[DFT-PBEsol] HfZrTa2Si2 [I4mm]: c33 = 351.8 GPa, c44 = 88.48 GPa, ν (Hill average) = 0.324
[r2SCAN+D3(BJ)-ATM+SOC] MgHg3Te4 [R3m], (11-20) surface, 11.5 Å film (remark: doubtful: it includes the strain energy of another functional's geometry): surface energy = 0.29 J m-2